DFT results

adsorbed F atom on the Si-terminated TaSi$_{2}$(10$\bar{1}$2) surface precovered with 3.9 Cl atoms/nm², surface cell area 1.53 nm²; RPBE//rev-vdW-DF2 (remark: the same calculation in rev-vdW-DF2 missed its lab check on clean surfaces); E$_{ads}$ (negative if bound): -4.72 eV; shift in adsorption energy vs. the clean surface (positive if weaker): -0.02 eV
3C-silicon carbide, $\mathrm{Be_{Si}}$ center, 3C polytype, charge 0, spin 1, about C2v symmetry, nucleus: Be with 2 C at 1.78 to 1.79 Å, part of the defect, 2.11 Å from the atom with the most spin; HSE06; isotropic hyperfine coupling constant for ⁹Be: 4.98 MHz; axial hyperfine constant (A∥ − a$_{iso}$)/2 of the ⁹Be nucleus: 0.87 MHz; ⁹Be quadrupole coupling constant: -1.63 MHz; η: 0.37; local spin population from Voronoi analysis: 0.137 electrons; s-projected spin magnetization within the atom's PAW sphere: -0.006 electrons
bare β-Ga2O3(010), surface Ga atom (bonded to 3 O, and to O of the adsorbate; 0.2 Å below the adsorbate-free surface's top heavy atom) beside intact adsorbed hexafluoroacetylacetone (enol), coverage 0.73 per nm²; r²SCAN ΔSCF on r²SCAN+rVV10 geometries (remark: its lab check passed, but had no case like this; the surface is metastable, as it has a lower form; at best metastable, as a reacted form is lower; a bond of the surface opens); Ga 2p3/2 relative binding energy (substrate line set to zero): 0.06 eV; initial-state part of BE(Ga 2p3/2) − BE(substrate Ga 2p3/2): 0.05 eV; screening component of the substrate-referenced gallium 2p3/2 binding-energy shift: 0.01 eV
extra Y atom in fluorosilicate glass (SiOF) with 7% F, charge state +1, averaged over cells; DD-PBE0 on r²SCAN geometries (remark: not checked against measurements; the glass is a bond-switching model; a lower path may be missing; charge or spin leaves the guest in some cells; an electronic state is unsure); diffusion barrier for 10 Å of travel starting at the global-minimum site: 3.08 eV
elementary step CH$_{3}$CH$_{2}$I* → CH$_{3}$CHI* + H* on CH$_{3}$-covered Ru(0001) with 5.9 preadsorbed CH$_{3}$ per nm², surface cell area 1.02 nm²; rev-vdW-DF2 (remark: the barrier may be too high, as the path starts above the reactants' lowest state); C-H bond length in the transition state (breaking bond): 1.44 Å; ν$_{imag}$ of the transition state (magnitude, slab frozen): 852 cm^-1; net Bader charge of the adsorbate at the transition state: -0.08 e; zero-point energy correction to the forward activation energy: -0.15 eV
wurtzite ZnO with Y on 4.17% of the cation sites and compensating vacancies on 2.08% of the cation sites, stress-free, one quasi-random Zn45Y2O48 cell; r²SCAN (remark: the same calculation in r2SCAN+rVV10 missed its lab check); high-frequency relative permittivity ε$_{∞}$ perpendicular to c: 4.24; ion-clamped dielectric constant parallel to c: 4.30
surface reaction Mo((CH$_{3}$)$_{3}$CN)2(N(CH$_{3}$)$_{2}$)2* -> Mo((CH$_{3}$)$_{3}$CN)2(CH$_{3}$NCH$_{2}$)(N(CH$_{3}$)$_{2}$)* + H* on CN/Mo(110) at 4.6 CN per nm², surface cell area 1.75 nm²; rev-vdW-DF2 (remark: this method missed its lab check on clean surfaces' barriers; the surface itself rearranges; the layer rearranges into a higher form than its reference, and a lower one may exist; the clean surface's cell may differ in width); change in apparent activation energy relative to the clean surface, both measured from the gas phase: 2.58 eV
β-Si3N4(0001) with 6.0 OH and 6.0 NH per nm², band of the antisymmetric Si-N stretch of NH bonded to two Si (mixed with the bend of OH bonded to Si; one mode per cell) at the reacting site after the step O-H* + HfCl4 → O-HfCl3* + HCl, 1.5 nm² cell; r²SCAN+rVV10 (remark: such values missed their lab check in r2SCAN+rVV10; the product may have lower forms); wave number (harmonic): 951 cm^-1
(2×1) Si(100) with H on every dimer atom, one each, plus 5.1 adsorbed HF per nm², 1.18 nm² surface cell; r²SCAN+rVV10 (remark: a rebuilt layer, which a real surface needn't reach); Q$_{Bader}$ (mean, before modification) of surface Si that ends up bonded to 1 added H: 0.45 e; mean Bader charge of surface Si bonded to 1 added H, after modification: 1.29 e
an extra Cl atom in amorphous TiSi, mean over cells, no tunneling; RPBE + harmonic transition-state theory on rescaled r²SCAN geometries and vibrations (remark: not checked against measurements; a site's energy may be too low, if the glass itself settled; a most stable site has a host atom moved to another place, and a lower one may have been missed; one hop may have a higher saddle; a saddle's energy may be too low, if the glass itself settled; an unconverged hop may be higher; for H in metallic glasses such barriers are mostly above the measured ones; a learned potential made the glass; may be off by several orders of magnitude); log₁₀[D(25 °C)/(m²/s)]: -48.2; log₁₀[D(100 °C)/(m²/s)]: -39.9; log₁₀[D(400 °C)/(m²/s)]: -25.3
argutite (germanium oxide), diffusion of the $\mathrm{W_{Ge}}$-$\mathrm{Vac_{Ge}}$ complex, path: the lowest for long-range travel along one line, charge -2; r²SCAN (remark: not checked against measurements); E$_{m}$: 4.62 eV; migration volume ΔV$_{m}$ = ∂E$_{m}$/∂P: 7.7 Å³; strain derivative of the migration barrier for biaxial strain in the (001) plane (tensile positive): -136 meV/%; strain sensitivity of the diffusion (migration) barrier, ∂E$_{m}$/∂ε, uniaxial stress along [100], tension positive: -36 meV/%
zinc-blende GaAs (space group F-43m), C on As's site next to a vacancy of As, charge +1, spin 1/2, about Cs symmetry, nucleus: As with 4 Ga at 2.44 to 2.47 Å, 2.44 Å from the atom with the most spin; HSE06 (remark: this charge is never the stable one; the isotropic part lacks core polarization; in a test radical the isotropic part was over 25% off the all-electron value); isotropic part of the ⁷⁵As hyperfine interaction: 25.7 MHz; ⁷⁵As anisotropic hyperfine constant b (A∥ = a + 2b): 14.2 MHz
reaction Ti(CH3)Cl3* → Ti(CH2)Cl3* + H* on Al-terminated γ-TiAl(110) precovered with 8.8 Cl per nm², surface cell area 1.37 nm²; optB88-vdW//rev-vdW-DF2 (remark: the same calculation in rev-vdW-DF2 missed its lab check on clean surfaces' barriers; the surface itself rearranges; the layer rearranges into a lower form than its reference; an adsorbed state may be short-lived; the layer has a lower arrangement that the search missed; counts from the reactant's rearranged layer; the search may have missed a lower arrangement of the layer; may include a further rebuilding of the surface; the layer is metastable); activation energy (E$_{a}$) relative to the adsorbed reactant state: 1.39 eV
TaN/o-Hf$_{0.5}$Zr$_{0.5}$O$_{2}$/TaN stack in short circuit ((001)-oriented Pca2_1 film, Ta-terminated (111) electrodes), ordered alloy slab spanning 8 cation planes, NaCl-structure TaN constrained to the film's in-plane lattice, one domain, abrupt interfaces, 1/2 extra nitrogen per outermost cation at the top interface, P referenced to cubic fluorite and pointing away from that interface; LDA on r²SCAN+rVV10 geometries (remark: not checked against measurements; an electrode reconstructed; an electrode reconstructed in the reference capacitor; includes any change in the interface's reconstruction); ΔE vs. the stoichiometric interface (ref. N$_{2}$, 0 K, uncorrected): -4.30 eV per N added
vacuum-separated HfO$_{2}$ (100) slab containing 6 cation planes and constructed from the non-centrosymmetric orthorhombic structure (space group Pca2_1), polar axis c, 1×2 cell, bare, 2 In for Hf and 1 O vacancy per 51 Å² cell, dopants in the middle layers; r²SCAN+rVV10 (remark: not checked against measurements; the doped film is only metastable; includes a rearrangement of a face); In incorporation energy per In (bixbyite In$_{2}$O$_{3}$ in, monoclinic HfO$_{2}$ out): 0.887 eV per In; unsigned change in vacuum-level step relative to the undoped film: 0.38 eV
amorphous In-Ga oxide (In:Ga = 1:1), hydroxyl's H at an O vacancy holding two H (charge +2); LAK on r²SCAN geometries (remark: such values missed their lab check, which had only other elements; a learned potential made the glass; some sites aren't minima in HSE06); avg. absolute ²H QCC (C_Q, 8 sites): 0.240 MHz; min abs(C_Q) for ²H over 8 sites: 0.187 MHz; ²H C_Q magnitude (max. of 8 sites): 0.284 MHz; site-to-site variation in the absolute ²H quadrupole coupling constant C_Q (1σ, 8 sites): 0.035 MHz
amorphous GeS$_{2}$ network, one Cl2 molecule, at the limiting aperture of a single model cell, centered 2.57 Å from the closest atom of the undeformed glass, with a nearest contact of 2.83 Å from diffusant Cl to network S; transition-state theory on r²SCAN+rVV10 (remark: not checked against measurements; a learned potential made the glass; may hold only below about 10^3 Pa; for the intact gas, which may also react with the glass; uncertain by an order of magnitude or more; a real film may be far more permeable); log10 permeability coefficient (mol m⁻¹ s⁻¹ Pa⁻¹) for that cell at 25 °C, dilute gas: -26.6
gas-phase dissociative electron attachment e⁻ + TeH(OtBu) → TeH⁻ + OtBu; B2GP-PLYP-D3(BJ)//ωB97X-D3(BJ) (remark: not checked against measurements); minimum energy thermochemically required for the reaction at 0 K: 0.19 eV
an adatom of Ni on free-standing monolayer MoS2 (2H) under 2% biaxial compression; HSE06 (remark: not checked against measurements); binding energy of the free neutral atom to the sheet (positive if bound): 1.80 eV
clean hexagonal La$_{2}$O$_{3}$(0001), C atom (bonded to H, 2 C and Hf; one of 5 alike) of intact adsorbed HfCp(NMe2)3, areal coverage of 0.83 per square nanometer; r²SCAN ΔSCF on r²SCAN+rVV10 geometries (remark: its lab check passed, but had no case like this; a little less sure, as it converged slowly); binding energy E$_{b}$ of the carbon 1s level with respect to the vacuum level of the surface without adsorbates (calibrated to one measured line): 288.96 eV
α-cristobalite SiO2(101) with 4.9 single silanols per nm², C atom (in C4H12NO3Si; bonded to 3 H and C; one of 2 alike) of the adsorbed product of the step O-SiH2(NEt2)* + O3 → O-SiH(NEt2)(OOOH)* (earlier: SiH2(NEt2)2 binds at O-H and loses NEt2 as HNEt2), coverage 0.61 per nm²; HSE06 ΔSCF on r²SCAN+rVV10 geometries (remark: not checked against measurements; the product may have lower forms); C 1s CLS referenced to C bonded to 3 H and C in the free SiH2(NEt2)2 molecule: 0.04 eV
aluminum nitride (AlN), $\mathrm{As_{N}}$ center, net magnetization 1 μB (q = +1), 0 μB (q = 0); DD-r²SCAN (remark: such values missed their lab check); vertical emission energy for radiative electron capture at charge state +1: 4.04 eV; vertical absorption energy for exciting an electron from the defect at charge 0 to the conduction band: 5.72 eV; vertical luminescence energy for valence-band hole capture, initial defect charge 0: 0.92 eV; vertical absorption energy for exciting a valence band electron to the defect at charge +1: 2.61 eV
amorphous mixed oxide of indium, gallium and zinc in the atomic proportions 2:1:3, O atom (bonded to 1 In, 1 Ga and 2 Zn; 3.89 Å from the defect) at an O vacancy holding two H (charge 0; as two H on metals; the missing O was bonded to 3 In and 1 Zn; nearest metals In at 2.0 Å, Zn at 2.3 Å, In at 2.5 Å, In at 2.5 Å and Zn at 2.6 Å); r²SCAN (remark: such values missed their lab check; a learned potential made the glass); C_Q(¹⁷O): 2.50 MHz; quadrupole asymmetry parameter η: 0.22
amorphous In-Ga-Zn oxide (In:Ga:Zn = 1:2:1), O atom (bonded to 2 Ga and 1 Zn; 2.80 Å from the defect) at an O vacancy with one H 3.9 Å away (charge -1; as H on metal; the missing O was bonded to 2 Ga and 1 Zn; the metals nearest to the vacant site are Ga at 1.3 Å, Ga at 2.1 Å, In at 2.1 Å, Ga at 3.3 Å and Ga at 3.4 Å); HSE06 on r²SCAN geometries (remark: such values missed their lab check; a learned potential made the glass; metals trap two of the electrons, and in HSE06 such forms are almost never as stable as charge +1); C_Q(¹⁷O): 5.86 MHz
amorphous Ga-Zn oxide (Ga:Zn = 5:1), Ga atom (bonded to 5 O at 1.90 to 1.93 Å), defect-free, quenched sample 5; HSE06 on r²SCAN geometries (remark: such values missed their lab check; a learned potential made the glass); ⁷¹Ga quadrupolar coupling constant C_Q: -15.1 MHz
SiH$_{4}$/Si-terminated NbSi$_{2}$(10$\bar{1}$2) with an Br precoverage of 6.5 nm⁻², surface cell area 1.53 nm²; optB88-vdW//rev-vdW-DF2 (remark: the same calculation in rev-vdW-DF2 missed its lab check on clean surfaces; the surface itself rearranges; an adsorbed state may be short-lived; it binds differently on the clean surface); shift in adsorption energy vs. the clean surface (positive if weaker): 0.41 eV
Si$_{2}$H$_{6}$* dissociation into SiH$_{3}$SiH$_{2}$* and H* on Si-terminated Mo$_{3}$Si(110) with 7.4 preadsorbed Br atoms per nm², surface cell area 1.35 nm²; harmonic transition-state theory on optB88-vdW//rev-vdW-DF2 (remark: the same calculation in rev-vdW-DF2 missed its lab check on clean surfaces' barriers; the layer rearranges into a higher form than its reference, and a lower one may exist; an adsorbed state may be short-lived); log10 of the reverse rate coefficient in s⁻¹ per surface site at 300 °C, for unit coverages of the reacting species: 6.9
interstitial F in the subsurface of Co/Si-terminated CoSi(100), F coverage of 1.3 atoms/nm², most favorable site at most 2.15 Å beneath the surface; rev-vdW-DF2 (remark: this method missed its lab check on pure metals); relative energy (on-surface fluorine taken as zero): 4.94 eV
antipolar orthorhombic (Pbca) Hf$_{0.25}$Zr$_{0.75}$O$_{2}$ doped with 6.25 cat.% Ti, 0 GPa, Zr$_{23}$Hf$_{7}$Ti$_{2}$O$_{64}$ quasirandom supercell, single configuration; r²SCAN+rVV10; V per cation: 33.11 Å³
Zn(CH$_{3}$)$_{2}$···NH$_{2}$ pre-reaction complex for gas-phase abstraction leading to Zn(CH$_{2}$)(CH$_{3}$) + NH$_{3}$, doublet state; ωB97X-D3(BJ); entropy change from the isolated reactants at 298 K and 1 bar: -96.0 J/(mol K); additional inter-reactant Zn–N bond distance: 1.83 Å; Mayer bond order of the additional Zn–N bond between the two reactants: 0.98; Hirshfeld charge of the first reactant fragment: 0.30 e; fragment spin population of reactant 1: 0.98
•N≡Ga2Al dangling bond with an added H, near the interface of Si$_{3}$N$_{4}$ on polar-face Al$_{0.25}$Ga$_{0.75}$N, distance from interface 2 1.0 Å, within Al$_{0.25}$Ga$_{0.75}$N, (000$\bar{1}$) N-face in contact with Si$_{3}$N$_{4}$; r²SCAN (remark: one site in one model; the defect moves or rebonds away from this site; a lower structure may be missing; not checked against measurements); hydrogen binding energy referenced to the isolated atom (Fermi energy at the center of the Al$_{0.25}$Ga$_{0.75}$N bandgap, positive if favorable): 3.28 eV; BE w.r.t. free H atom (positive = bound, E$_{F}$ at Al$_{0.25}$Ga$_{0.75}$N CB edge): 1.83 eV
rutile stannic oxide, $\mathrm{F_{O}}$–$\mathrm{Ga_{Sn}}$ complex, charge +1, spin 1/2, about Cs symmetry, nucleus: Sn with 6 O at 2.02 to 2.21 Å, 2.21 Å from the atom with the most spin; PBEsol on HSE06 geometries; local spin population from Voronoi analysis: -0.006 electrons